r2SCAN gives tetragonal ordered Hf0.4Zr0.6O2 (I4/mmm) ((001)-plane biaxial strain: +2%) an average electron effective mass of 0.81 m0.
RPBE predicts that monoclinic Al2N4ZnZr (Pm) has an average electron effective mass of 0.35 m0.
revPBE predicts that orthorhombic GeN2Zn (Pna2_1) ((001)-plane biaxial strain: +3%) has an average electron effective mass of 0.16 m0.
PW91 predicts that monoclinic AlAs3Ga2 (Cm) (-1% strain applied along the [100] axis) has an average electron effective mass of 0.04 m0.